Crystal & Symmetry & Case & Theory & Remark & Dilatation ΔV/V [%] \\
\hline
MgZn₂O₃ & P3m1 & under an applied pressure of 12 GPa & DFT-PBEsol & - & -7.184 \\
ordered W₀.₅Mo₀.₅O₃ & P4/mmm & under an applied pressure of 7.5 GPa & DFT-PBE & - & -3.154 \\
InAgSi₂O₆ & I-42m & under an applied pressure of 12 GPa & DFT-PBE & - & -4.811 \\
boron nitride (BN) & P-6m2 & under an applied pressure of 8 GPa & rVV10 & - & -12.07 \\
SrMgVO4 & I4mm & at 15 GPa & DFT-PBE & - & -8.545 \\
BaTi3O6 & P4/mmm & at 12 GPa & DFT-PBE & doubtful: the run may have ended in a false, metastable or unconverged electronic or spin state & -6.183 \\
InAl2P3 & P3m1 & at 2 GPa & DFT-PBE & - & -2.528 \\
wurtzite cadmium(II) selenide & - & under an applied pressure of 4 GPa & DFT (LDA) & - & -5.756 \\
TiNb4C2N3 & R-3m & at 2.5 GPa & DFT-PBE & - & -0.841 \\
h-tungstia & P6/mmm & under an applied pressure of 15 GPa & DFT-PBEsol & - & -6.996 \\
Pb₅C₃Ge₂ & P3m1 & under an applied pressure of 3 GPa & DFT-r2SCAN & - & -6.165 \\
LaScAl₂O₆ & P4/mmm & under an applied pressure of 10 GPa & DFT-PBE & - & -4.518 \\
Fe2IrNi5 & I4/mmm & at 8 GPa & DFT-PBE & - & -3.492 \\
CdI2-type stannic selenide & - & under an applied pressure of 4 GPa & PBE+D3(BJ) & - & -8.569 \\
ScCuS₂ & P3m1 & under an applied pressure of 1.5 GPa & DFT-PBE & - & -1.689 \\
SnSbF & P-6m2 & at 4 GPa & PBE+D3(BJ) & - & -5.090 \\